| compound | system | functional | remark | result |
|---|---|---|---|---|
| acid hydrolysis of the Ge–O bond in the GeO cluster model Ge(OH)-OGeOH by aqueous H3O⁺ | extra explicit waters: 3, etchant: 1 M, mechanism: associative, path: alternative to the lowest found | ωB97M-V/C-PCM//B3LYP-D4 | this method missed its lab check | Gibbs energy barrier at 25 °C (largest rise from the reactants or any minimum reached first) 33.5 kJ/mol |
| zinc-blende indium(III) phosphide | interstitial Pt (Pt(i)) diffusion, path: the lowest for long-range travel, charge 0 | GGA-PBEsol | - | migration barrier 0.73 eV |